Calculated properties

With r²SCAN with a full core hole, we obtain for an O atom (neighbours Ga at 1.90 Å (which has 4 O), In at 2.18 Å (5 O), In at 2.27 Å (6 O), In at 2.27 Å (5 O)) in amorphous InGaZnO4 (cooled at 3 K/ps) (defect-free, quenched sample 3, 1 eV broadening, energy scale calibrated to ZnO's measured peak) (remark: such values missed their lab check; a learned potential made the glass) an oxygen K-edge photoabsorption onset (defined by σ reaching 0.25 Mb) of 532.26 eV, a normalized first moment of the O K-edge XAS spectrum over 528–548 eV of 538.46 eV, an energy of the 1st of 3 peaks in the oxygen K-edge X-ray absorption spectrum of 533.8 eV, a position of the 2nd of 3 oxygen K-edge absorption peaks of 538.3 eV and an energy position of peak 3 of 3 in the O K-edge absorption spectrum of 543.3 eV. Calculations on an O atom (neighbours Ga at 1.89 Å (which has 5 O), Ga at 1.95 Å (6 O), Ga at 2.02 Å (5 O)) in a-In-Ga-O (cation ratio In:Ga = 1:5) (defect-free, melt-quenched sample 8, broadened by 1 eV, energy scale aligned to the experimental peak of ZnO) with r²SCAN with half a core hole (remark: such values missed their lab check; a learned potential made the glass) yield an oxygen K-edge photoabsorption onset (defined by σ reaching 0.25 Mb) of 532.00 eV, a normalized first moment of the O K-edge XAS spectrum over 528–548 eV of 539.12 eV, an energy of the 1st of 5 peaks in the oxygen K-edge X-ray absorption spectrum of 534.5 eV, a position of the 2nd of 5 oxygen K-edge absorption peaks of 536.6 eV, an energy position of peak 3 of 5 in the O K-edge absorption spectrum of 540.1 eV and a X-ray absorption peak energy Ep (O K edge, 4th of 5 peaks) of 541.9 eV.